Crystal	Space group	Theory	Remark	Highest optical phonon frequency at Γ [cm-1]
Cd6Hg2Se5Te3	P3m1	Stillinger-Weber (force field)	without LO-TO splitting	247